According to PBE+D3(BJ), a sheet of 4H-SnS2 (P63mc) (2 layers) has an electron affinity of 5.25 eV. In experiments on SnS2 (P-3m1), the electron affinity is 4.16 eV (single crystal, 300 K, slight surface contamination, possible band bending, XPS and IPES).
According to PBE+D3, a (11-20) slab of rhombohedral HgZnTe2 (No. 160) (4.4 Å thick film) has an electron affinity of 3.48 eV.
At the PBE+rVV10L level, a (110) slab of cubic indium nitride (5.4 Å thick film) shows an electron affinity of 4.58 eV. Experiment gives InN (P63mc) an electron affinity of 5.8 eV (approximate value).
At the DFT (PBE) level, the (001) surface of ZrTiO4 (C2/m) (14.5 Å film) shows an electron affinity of 4.02 eV.
According to revTPSS, a (110) slab of indium phosphide (InP) (8.4 Å thick film) has an electron affinity of 3.89 eV. When it is measured, the electron affinity is 4.38 eV (single crystal, (110) face, photoelectric threshold minus gap).
According to DFT (PBE), a (010) slab of orthorhombic SnGe (No. 44) (13.1 Å slab, dangling bonds saturated with H) has an electron affinity of 4.27 eV.
According to DFT (PBE), a (11-20) slab of trigonal Ga2AlP3 (No. 156) (7.8 Å thick film) has an electron affinity of 4.17 eV.
According to PBE+rVV10L, a two-dimensional structure of rhombohedral bismuth telluride (Bi2Te3) (No. 166) (1 layer thick) has an electron affinity of 4.45 eV. When Bi2Te3 (R-3m) is measured, the electron affinity is 5.2 eV.
According to PBE+D3, a two-dimensional structure of monoclinic Sn4Se5S3 (No. 8) (2-layer stack) (remark: doubtful) has an electron affinity of 5.43 eV.
At the revPBE level, a sheet of Cd2MgZnCl8 shows an electron affinity of 3.64 eV.
At the DFT (r2SCAN) level, a two-dimensional structure of rhombohedral boron oxide (B2O3) (No. 167) (2-layer stack) shows an electron affinity of 1.71 eV.
According to DFT (PBEsol), the (001) surface of KAgSiO3 (C2/c) (5.0 Å film) has an electron affinity of 1.86 eV.
According to rev-vdW-DF2, a two-dimensional structure of trigonal ScAlSe3 (No. 156) (1 layer thick) (remark: doubtful) has an electron affinity of 3.56 eV.
At the DFT (PBE) level, a two-dimensional structure of tetragonal calcium hydride bromide (CaHBr) (No. 129) (1 layer thick) shows an electron affinity of 2.76 eV.
At the rev-vdW-DF2 level, a two-dimensional structure of rhombohedral InGaS2 (No. 160) (4-layer stack) (remark: doubtful) shows an electron affinity of 4.53 eV.
At the DFT (r2SCAN) level, a sheet of CrBr3 shows an electron affinity of 4.55 eV.
At the WC level, a thin film exposing the (11-20) face of CdZnS2 (about 8 Å thick, orientation given in the ordered crystal's axes, with tellurium in place of the outermost sulfur) shows an electron affinity of 3.68 eV.
According to DFT (PBE), the (11-20) surface of PbSiC2 (P63mc) (6.8 Å film) has an electron affinity of 3.21 eV.
According to PW91, a two-dimensional structure of lead bromochloride (PbBrCl) has an electron affinity of 4.31 eV.
At the DFT (PBEsol) level, a (001) slab of monoclinic SrLaI4 (No. 15) (6.2 Å thick film) shows an electron affinity of 2.51 eV.
According to DFT (PBE), a neutral Te-site vacancy (V_Te) in a sheet of molybdenum ditelluride (MoTe2) (36-site supercell) has an electron affinity of 4.08 eV.
At the DFT (PBE) level, the (0001) surface of alpha-quartz SiO2 (P3221) (5.5 Å film) shows an electron affinity of 4.65 eV. Measurements on SiO2 (amorphous) find an electron affinity of 0.9 eV (298 K).
According to DFT-LDA, a two-dimensional structure of monoclinic YInTe2Cl2 (No. 7) (2-layer stack) (remark: doubtful) has an electron affinity of 4.18 eV.
At the DFT (PBE) level, a (11-20) slab of rhombohedral MgInAlO4 (No. 160) (5.0 Å thick film) shows an electron affinity of 3.96 eV.